First-principles data

amorphous Ta2O5 surface with an OH density of 4.7 nm⁻², reaction C4H12NOSi* + H2O → C4H13NOSi + OH* at a full inhibitor layer of bis(dimethylamino)dimethylsilane (bound by SiMe2(NMe2)2 + H* → SiC4H12N* + C2H7N; 3.1 per nm²), supercell area 1.27 nm², p_gas = 10 Pa; transition-state theory on HSE06-D3(BJ)//r2SCAN+rVV10 (remark: r2SCAN+rVV10 missed its lab check on layers' densities and losses; a lower path may exist; one patch of a glass that a learned potential made; the products lie above the transition state; the slab has a lower form); E_a(from adsorbed state, 250 °C) in the Arrhenius rate law: 0.72 eV; log k (base 10, k in s⁻¹) for the surface reaction from the adsorbed state at 250 °C: 5.8; log10 of the fraction of impinging molecules that react at 250 °C: -9.5
Pca21-phase ZrO2 doped with 6.25% La and 3.12% Ge (cation-site basis) and containing 1.56% compensating O vacancies (O-site basis), σ = 0, Zr29La2GeO63 SQS (one configuration), monodomain, direction 1 = longest axis, direction 3 = +P defined from the fluorite structure; HSE06 (remark: not checked against measurements; the polar phase is strongly distorted); substrate-clamped piezoelectric response d33,f along c: -3.31 pm/V
the aqueous equilibrium [Cu(H2O)6]²⁺ + C4H5NO4²⁻ ⇌ [Cu(C4H5NO4)(H2O)3] + 3 H2O, ligand, in any protonation state: iminodiacetate; ωB97M-V/C-PCM//B3LYP-D4 with no outer waters (remark: the same calculation in ωB97M-V/SMD missed its lab check); log stability constant (log₁₀ K) at 25 °C: 35.8
In-Ga-Zn oxide (amorphous, 2:1:2 metal atomic ratio), In atom (bonded to 6 O at 2.07 to 2.44 Å), defect-free quenched configuration #1; HSE06 on r2SCAN geometries (remark: such values missed their lab check, which had only other elements; a learned potential made the glass); indium-115 quadrupolar coupling C_Q: -247 MHz
perovskite-type CaTiO3 in which yttrium replaces 3 of the calcium atoms and aluminum replaces 3 of the titanium atoms in 8 formula units, single stress-free SQS cell, P1, axes a_pc ≤ b_pc ≤ c_pc; PBEsol (remark: the same calculation in r2SCAN+rVV10 missed its lab check; the perovskite cell's tilts and polarity may come from its cation order; the cell is polar, so this may be a frozen ferroelectric's response); soft-mode frequency (E ∥ a): 113 cm^-1; frequency of the soft mode polarized along b: 100 cm^-1; soft-mode frequency along the c axis: 136 cm^-1; fractional soft-mode contribution to ε_ion along a: 0.23; fractional soft-mode contribution to ε_ion along b: 0.11; soft-mode fraction of the ionic dielectric constant along c: 0.10
the reaction Ru(cyclo[CCHCHCHCHCH])* → Ru* + cyclo[CCHCHCHCHCH]* on Ru(10-11); rev-vdW-DF2 (remark: this method puts whole depositions too far uphill); reaction energy with each species adsorbed separately: -0.15 eV
Ca5Au2 intermetallic (space group C2/c), crystal structure from r²SCAN, cell edges b, c, a in order of increasing length; LAK + Boltzmann transport with a constant mean free path (remark: the same calculation in r2SCAN missed its lab check; the mean Hall coefficient's sign depends on the scattering that is assumed); Hall carrier concentration n_H at 295 K (from the magnitude of the mean R_H): 13.4 ×10²² cm⁻³; carrier Hall mobility normalised to a mean free path of 1 nm at 295 K: 0.217 cm²/Vs
α-cristobalite SiO2(101) with 4.9 single silanols per nm², reaction Hf-O-H* + TiCl4 → Hf-O-TiCl3* + HCl (next cycle's ligand exchange; following O-H* + HfCl4 → O-HfCl3* + HCl and then O-HfCl3* + H2O → O-HfCl2(OH)* + HCl and then O-HfCl2(OH)* + H2O → O-HfCl(OH)2* + HCl and then O-HfCl(OH)2* + H2O → O-Hf(OH)3* + HCl; the grafted Hf is bonded to one O and one OH of the surface), 1.63 nm² cell; RPBE//r2SCAN+rVV10 (remark: r2SCAN+rVV10 missed its lab check on barriers; a lower path may exist; other bonds change too); activation energy from the start of the reaction path: 1.04 eV; ΔE_TS with reactants at infinite separation as reference: 0.79 eV; E_a,rev (from adsorbed products): 0.17 eV; overall reaction barrier, maximum energy rise from any state to a subsequent state, including product desorption: 1.04 eV